Calculated properties

Y2CoF8 [C2/m], (111) surface, ending in 2 F over F by r2SCAN+U -> surface energy 0.40 J m⁻²
NpPt [Cmcm, No. 63], (001) face, outermost layer NpPt, subsurface NpPt by DFT (r2SCAN) -> local magnetic moment of the topmost Np atoms 3.76 Bohr magnetons
monoclinic InTaO4, Ta vacancy defect (VTa) by r2SCAN with HSE06 band edges (remark: further charges may be stable) -> PL FWHM (300 K, hole capture, initial charge -2) 0.70 eV
hexagonal La2O3 [P-3m1, No. 164], Al–N defect pair (AlLa–NO) by hybrid DFT (HSE06) -> metastable (4+/3+) defect level above the top of the valence band 2.39 eV, metastable (4+/3+) defect level below the bottom of the conduction band 2.92 eV, metastable (3+/2+) defect level above the top of the valence band 1.49 eV, metastable (3+/2+) defect level below the bottom of the conduction band 3.82 eV, metastable (2+/+) defect level above the top of the valence band 2.32 eV, metastable (2+/+) defect level below the bottom of the conduction band 2.99 eV
monoclinic ZrO2 [P21/c], N on O's site next to Sc on Zr's site by hybrid DFT (HSE06) (remark: shallow levels aren't counted) -> lower limit of the stable charge-state range -2 e
sillenite-type Bi12SiO20, Si interstitial (Si_{i}), under the most favorable growth conditions for the defect by r2SCAN with HSE06 band edges -> defect formation enthalpy with the Fermi energy at midgap 2.05 eV
Ba3Al2P4 [Pnma, No. 62], (101) face, outermost layer 2 Ba, subsurface Ba by r2SCAN+rVV10 -> occupied surface-state level above the bulk VBM 0.23 eV, half the trace of the surface stress tensor (tensile positive) 0.7 N/m
C11H10Cu2I2N2S [P-1, No. 2], O-for-N substitution (ON), on the 2i (0.13, 0.42, 0.38) site by DD-RSH-CAM -> (+/0) defect level above the top of the valence band 1.77 eV, donor ionization energy (+/0) 2.56 eV, acceptor ionization energy (0/-) 4.13 eV, (0/-) defect level below the bottom of the conduction band 0.20 eV
Ca5SeS4 [C2/m, No. 12], N-for-Se substitution (NSe) by r2SCAN with HSE06 band edges -> number of unpaired electrons in the +1 charge state 2, number of unpaired electrons in the 0 charge state 1, number of unpaired electrons in the -1 charge state 0.00
AgSnO(PO4) [C2/c, No. 15], Cr-for-Sn substitution (CrSn) by r2SCAN with HSE06 band edges (remark: further charges may be stable) -> zero-phonon line energy E_ZPL for capture of an electron by the defect with charge 0 1.66 eV, relaxation energy for electron capture in charge state 0 0.73 eV, mean phonon energy of the q → q − 1 electron-capture transition with q = 0 91 meV, Huang–Rhys factor S (lower bound, electron capture, q = 0) 8.1, classical energy barrier to non-radiative electron capture by the defect in charge state 0 0.29 eV, emission maximum assuming radiative electron capture by a center of charge 0 0.93 eV
Ni2Si [Pnma, No. 62], dilute-limit As incorporation by DFT (r2SCAN) (remark: it replaces Si; with a chemical potential of -1.27 eV for the replaced atom) -> solution energy relative to the elemental solute 0.03 eV
Pb2CuO(PO4)(SO4) [P21/m, No. 11], O vacancy defect (VO), 2e (0.11, 0.25, 0.58), μi from equilibrium with the host's decomposition phases by r2SCAN with HSE06 band edges (remark: further charges may be stable) -> defect formation enthalpy with the Fermi energy at midgap 1.29 eV